1. P6$_{3}$/mmc Os (10$\bar{1}$1)/Pmc2$_{1}$ AlInN$_{2}$ (010) [wurtzite (10-10)] contact: r2SCAN+rVV10 with HSE06 band edges (remark: this method failed a lab check: a barrier's change between two metals on one substrate) electron barrier height 0.58 eV, hole barrier height 1.94 eV
2. PdSn$_{4}$/CdZnTe$_{2}$ (110): r2SCAN with HSE06 band edges (remark: this method failed its lab check) electron barrier height 0.72 eV, hole barrier height 0.76 eV
3. ErSi/Si (100): r2SCAN with HSE06 band edges (remark: this method failed its lab check; 4f levels left out) electron barrier height 0.43 eV, hole barrier height 0.69 eV; vs lab value: ErSi on Si: Schottky barrier for electrons 0.28 eV (film, to inversion layer on p-type Si), Schottky barrier for holes 0.84 eV (p-type substrate)
4. Pm$\bar{3}$m AuZn (100)/I$\bar{4}$3d Sc$_{4}$C$_{3}$ (100) contact: r2SCAN+rVV10 with HSE06 band edges (remark: this method failed a lab check: a barrier's change between two metals on one substrate) electron barrier height 0.60 eV, hole barrier height 0.37 eV
5. K (110) bonded to scheelite-type SrMoO$_{4}$ (112): r2SCAN+rVV10 with HSE06 band edges electron barrier height 0.43 eV
6. TiZn$_{3}$/GaN (000$\bar{1}$): r2SCAN with HSE06 band edges (remark: this method failed its lab check) electron barrier height 1.22 eV, hole barrier height 1.93 eV
7. Fm$\bar{3}$m ScSb (100)/I$\bar{4}$2d CuBSe$_{2}$ (101) contact: r2SCAN+rVV10 with HSE06 band edges (remark: this method failed a lab check: a barrier's change between two metals on one substrate) electron barrier height 1.55 eV, hole barrier height 0.80 eV
8. P63/mmc Ti2AlN(0001) on R-3m AgScO2(0001): r2SCAN+rVV10 with HSE06 band edges (remark: this method failed a lab check: a barrier's change between two metals on one substrate) electron barrier height 2.72 eV, hole barrier height 0.80 eV
9. Rh (001) bonded to Ga$_{2}$O$_{3}$ (010) (β-gallia type): r2SCAN+rVV10 with HSE06 band edges electron barrier height 1.25 eV
10. Cr (110) bonded to antifluorite-type Li$_{2}$O (110): r2SCAN+rVV10 with HSE06 band edges electron barrier height 2.94 eV
11. Cu$_{2}$As/GaN (0001): r2SCAN with HSE06 band edges (remark: this method failed its lab check) electron barrier height 0.82 eV, hole barrier height 2.33 eV
12. AgMg(110) on NaF(001) (rock salt structure): r2SCAN+rVV10 with HSE06 band edges electron barrier height 2.46 eV